Formula  Space group  Theory  Result  observed
ScNbRu2  P4/mmm  DFT (r2SCAN)  volume 16 Å³/atom  -
Mg₁₀Si₃O₁₄(OH)₄  Pnnm  DFT (r2SCAN)  gap slope with pressure 63.4 meV/GPa; theoretical gap slope with log volume -9.63 eV; theoretical least direct gap slope with log volume -9.63 eV; hydrostatic bulk modulus 152 GPa  bulk modulus 142.6 GPa (superhydrous phase B, 300 K, pressure derivative 5.8, quartz pressure standard, diamond anvil cell compression)